Simulation summary

RaBa₁₄Bi₆In₆UO₄₂ in R3̄ by r2SCANh → computed band gap 2.14 eV
GaSi₆P in R3m by r2SCAN → bulk modulus 91 GPa